First-principles data

With DFT (LDA), we obtain for AuBiO2 [P4mm] a Fermi velocity averaged over the Fermi surface of 2.383 10⁵ m/s. With DFT-PBEsol, we obtain for L12 LaPd3 [Pm-3m] (-3% biaxial strain in the (001) plane, other dimensions held) a Fermi velocity averaged over the Fermi surface of 7.566 10⁵ m/s, a strain energy per atom of 32.60 meV per atom and a mean in-plane stress σ∥ (positive = tensile) of -10.50 GPa. With DFT-PBE, we obtain for AlIrTa2 [Pmmm] (fixed Ta2CuAl cell) (remark: doubtful) a Fermi velocity averaged over the Fermi surface of 4.079 10⁵ m/s. With LDA (VWN), we obtain for WC-type VN [P-6m2] a Fermi velocity averaged over the Fermi surface of 2.425 10⁵ m/s. Calculations on TiWC2 [P-6m2] with DFT-PBE yield a Fermi velocity averaged over the Fermi surface of 5.924 10⁵ m/s. With MS2, we obtain for InS (indium(II) sulfide) [P63/mmc] (remark: doubtful) a Fermi velocity averaged over the Fermi surface of 7.285 10⁵ m/s. With DFT-PBE, we obtain for NaSb [P63/mmc] (initial structure: wurtzite) (remark: doubtful) a Fermi velocity averaged over the Fermi surface of 3.469 10⁵ m/s. Calculations on Sn [Fm-3m] with PBEsol+SOC (remark: doubtful) yield a Fermi velocity averaged over the Fermi surface of 14.59 10⁵ m/s. Calculations on PdTe2 (palladium ditelluride) [P-3m1] with vdW-DF-cx (remark: doubtful) yield a Fermi velocity averaged over the Fermi surface of 6.321 10⁵ m/s. Calculations on PbCdNa2 [F-43m] with revPBE (remark: doubtful) yield a Fermi velocity averaged over the Fermi surface of 6.745 10⁵ m/s. With PBE+D3, we obtain for InHgO2 [P4mm] (remark: doubtful) a Fermi velocity averaged over the Fermi surface of 4.499 10⁵ m/s. With DFT-PBEsol, we obtain for EuGeN2 [P3m1] a Fermi velocity averaged over the Fermi surface of 0.946 10⁵ m/s and a largest atomic spin magnetic moment of 6.379 μB.